Computed values

crystal & system & method & remark & log10 of the reverse rate coefficient in s⁻¹ per surface site at 300 °C, for unit coverages of the reacting species \\
\hline
Si3H8* → SiH3SiHSiH3* + H* on Ni/Si-terminated NiSi(111) with 1.9 acac per nm² & 1.54 nm² cell, acac: acetylacetonate & harmonic transition-state theory on RPBE//rev-vdW-DF2 & - & 3.3 \\
the reaction SiH2Cl* → SiHCl* + H* on Sc/Si-terminated ScSi(010) (axes c < a < b) & - & harmonic transition-state theory on r2SCAN+rVV10//rev-vdW-DF2 & the same calculation in rev-vdW-DF2 missed its lab check on barriers; a pose with a barely broken bond is lower; the barrier may be far too high, as the top wasn't joined to the reactant; no saddle, as the path falls straight to the products & 8.9 \\